First-principles data

Calculations on BiCd(OH)Te2·5H2O (Cm, monoclinic) with HSE06 with spin-orbit coupling yield an excess of the least direct gap over the band gap with spin-orbit coupling in HSE06 of 0.16 eV, a valley splitting of the valence edge in HSE06 of 0.000 meV and a share of Rashba's pattern in the conduction edge's spins in HSE06 of 99 %.

Calculations on Ge2AsTe2 (R3m) with HSE06 with spin-orbit coupling yield an excess of the least direct gap over the band gap with spin-orbit coupling in HSE06 of 0.09 eV.